Simulation summary

Al$_6$Co$_4$NbTa (space group I4/mmm), ε$_{biax}$ = -1% in the (100) plane | BEEF-vdW | electronic DOS in a window of about ±0.4 eV centered on the Fermi energy 0.533 states/eV per atom | ΔE vs. the undeformed cell 2.676 meV per atom | mean in-plane stress σ$_∥$ (positive = tensile) -3.080 GPa